Simulation summary

1. Ni2SrTeO6 (R3), 300 K: r2SCAN+U median phonon MFP for thermal transport 62 nm, v_median of heat-carrying phonons 3.2 km/s, median relaxation time τ of the heat carriers 14 ps
2. ordered Sn0.25Ge0.75 (P-4m2), 300 K: r2SCAN meta-GGA median phonon MFP for thermal transport 240 nm, v_median of heat-carrying phonons 2.4 km/s, median relaxation time τ of the heat carriers 100 ps
3. Cu2CaO4 (Pmna), 600 K: r2SCAN meta-GGA median phonon MFP for thermal transport 11 nm, v_median of heat-carrying phonons 3.1 km/s, median relaxation time τ of the heat carriers 3.8 ps
4. K2ReI6 (P21/c), at 300 K: r2SCAN+rVV10 median phonon MFP for thermal transport 12 nm, v_median of heat-carrying phonons 1.1 km/s, median relaxation time τ of the heat carriers 9.7 ps
5. MnSrSbF (P4/nmm), 300 K: r2SCAN meta-GGA median phonon MFP for thermal transport 21 nm, v_median of heat-carrying phonons 2.0 km/s, median relaxation time τ of the heat carriers 11 ps
6. orpiment (As2S3) (P2_1/c), 300 K: r2SCAN+rVV10 median phonon MFP for thermal transport 24 nm, v_median of heat-carrying phonons 1.9 km/s, median relaxation time τ of the heat carriers 12 ps
7. ordered MoTe1.5Se0.5 (P-6m2), 600 K: r2SCAN+rVV10 median phonon MFP for thermal transport 48 nm, v_median of heat-carrying phonons 2.3 km/s, median relaxation time τ of the heat carriers 18 ps
8. MoSBr (F-43m), at 600 K: r2SCAN meta-GGA median phonon MFP for thermal transport 26 nm, v_median of heat-carrying phonons 2.4 km/s, median relaxation time τ of the heat carriers 9.8 ps
9. hexagonal Ge2Sb2Te5, 300 K: r2SCAN+rVV10 median phonon MFP for thermal transport 8.6 nm, v_median of heat-carrying phonons 1.3 km/s, median relaxation time τ of the heat carriers 7.4 ps
10. NiPS3 (R-3), 600 K: r2SCAN+rVV10 median phonon MFP for thermal transport 25 nm, v_median of heat-carrying phonons 3.6 km/s, median relaxation time τ of the heat carriers 6.2 ps
11. Sr3BiAlO6 (P21/c), at 300 K: r2SCAN meta-GGA median phonon MFP for thermal transport 25 nm, v_median of heat-carrying phonons 2.5 km/s, median relaxation time τ of the heat carriers 13 ps
12. DyAsSe (Pnma), 600 K: r2SCAN meta-GGA median phonon MFP for thermal transport 8.6 nm, v_median of heat-carrying phonons 2.0 km/s, median relaxation time τ of the heat carriers 4.5 ps